DFT results

With AM05, we obtain for a neutral Pb-site vacancy (V_Pb) in PbHfO3 (space group R3m, No. 160) (35-atom cell, from the pure elements) (remark: doubtful: it includes the strain energy of another functional's geometry) a formation energy of 4.74 eV.
Calculations on a neutral Sc-site vacancy (V_Sc) (11-fold site) in Sc4RhNi2 (space group R-3m, No. 166) (28-atom cell, from the pure elements) with OFR2 (remark: doubtful: it includes the strain energy of another functional's geometry) yield a formation energy of 1.85 eV.
With HSE, we obtain for a neutral Se-site vacancy (V_Se) (site 2 of 2) in Sc6SiAs2Se3 (space group C2/m, No. 12) (36-atom cell, from the pure elements) (remark: doubtful: it includes the strain energy of another functional's geometry) a formation energy of 4.27 eV.
Calculations on a neutral Mo vacancy in TiMoNi2Al4 (space group Pmm2) (32-atom cell, from the pure elements) with LDA (remark: doubtful: it includes the strain energy of another functional's geometry) yield a formation energy of 1.60 eV.
Calculations on a neutral Se-site vacancy (V_Se) (site 1 of 3) in SrY4Se5 (space group R-3m, No. 166) (30-atom cell, from the pure elements) with HSE (remark: doubtful: it includes the strain energy of another functional's geometry) yield a formation energy of 4.08 eV.
With PET-OMat-S (machine-learned potential), we obtain for a neutral Co antisite on the vanadium site (Co_V) in MgVCo2 (space group P4/mmm, No. 123) (32-atom cell, from the pure elements) a formation energy of 0.88 eV.
Calculations on a neutral Mo-site vacancy (V_Mo) (site 1 of 4) in TiMo7 (space group P2/m, No. 10) (32-atom cell, Mo-rich) with GGA-PBEsol yield a formation energy of 3.66 eV.
Calculations on a neutral Sc-site vacancy (V_Sc) (14-fold site) in Sc5Ge2Te2 (space group Cmce, No. 64) (36-atom cell, from the pure elements) with r²SCAN+D3(BJ) yield a formation energy of 1.61 eV.
With SevenNet-l3i5 (machine-learned potential), we obtain for a neutral O vacancy (site 1 of 3) in Mg5ZnO6 (space group P-3m1) (48-atom cell, from the pure elements) a formation energy of 6.99 eV.
With HSE, we obtain for a neutral Cu-site vacancy (V_Cu) in Cu2In3 (space group P-3m1, No. 164) (30-atom cell, In-rich) (remark: doubtful: it includes the strain energy of another functional's geometry) a formation energy of -0.16 eV.
With GGA-PBEsol, we obtain for a neutral Th-site vacancy (V_Th) in ThIrSi3 (space group I4mm, No. 107) (25-atom cell, from the pure elements) a formation energy of 3.91 eV.
With SOGGA11, we obtain for a neutral Pt-site vacancy (V_Pt) (site 1 of 5) in Pt5Ag7 (space group Pm, No. 6) (36-atom cell, Ag-rich) (remark: doubtful: it includes the strain energy of another functional's geometry) a formation energy of 1.42 eV.
With SevenNet-0+D3(BJ) (machine-learned potential), we obtain for a neutral S-on-Te antisite (site 1 of 6) in Mg2Zn5STe6 (space group R3m) (42-atom cell, from the pure elements) a formation energy of -1.25 eV.
Calculations on neutral interstitial H (H_i) in Zr5S2 (space group P-1, No. 2) (28-atom cell, S-rich) with GGA-PBEsol yield a formation energy of -0.71 eV.
With SG4, we obtain for a neutral La-on-Au antisite (5-fold site) in LaAu2Ge2 (space group P4/nmm) (30-atom cell, from the pure elements) (remark: doubtful: it includes the strain energy of another functional's geometry) a formation energy of 1.82 eV.
With GGA-PBEsol, we obtain for a neutral P antisite on the Al site (P_Al) in In3AlP3As (space group Pmm2, No. 25) (32-atom cell, from the pure elements) a formation energy of 2.66 eV.
With PET-MAD-S 1.6 (machine-learned potential), we obtain for a neutral S-site vacancy (V_S) in CaAl2S2Se2 (space group Cccm, No. 66) (56-atom cell, from the pure elements) a formation energy of 3.93 eV.
Calculations on the neutral Ru self-interstitial (Ru_i) in Ca2RuIr3Si4 (space group P-4m2, No. 115) (40-atom cell, from the pure elements) with r²SCAN (remark: doubtful) yield a formation energy of 2.99 eV.
Calculations on a neutral Cu-on-P antisite in Cu7P (space group Fm-3m) (32-atom cell, P-rich) with r²SCAN yield a formation energy of -0.45 eV.
With rev-vdW-DF2, we obtain for a neutral Al-site vacancy (V_Al) (site 1 of 2) in TiRu4Al3 (space group I4/mmm, No. 139) (32-atom cell, from the pure elements) (remark: doubtful: it includes the strain energy of another functional's geometry) a formation energy of 4.92 eV.
Calculations on a neutral Pd interstitial in PdIn2 (space group I4/mcm) (24-atom cell, In-rich) with PET-MAD-S 1.6 (machine-learned potential) yield a formation energy of 1.39 eV.
Calculations on a neutral Te-site vacancy (V_Te) (next to 3 Hf) in a sheet of Hf2PtSe4Te2 (27-atom cell, from the pure elements) with LDA (remark: doubtful: it includes the strain energy of another functional's geometry) yield a formation energy of 1.93 eV.
Calculations on a neutral Cd antisite on the Mg site (Cd_Mg) in Cs2MgCdBi2 (space group P-4m2, No. 115) (24-atom cell, from the pure elements) with HSE (remark: doubtful: it includes the strain energy of another functional's geometry) yield a formation energy of 0.57 eV.
Calculations on a neutral C-site vacancy (V_C) (site 1 of 2) in Hf4C3Ge (space group P6_3/mmc, No. 194) (48-atom cell, from the pure elements) with MACE-MPA-0 (machine-learned potential) yield a formation energy of 1.90 eV.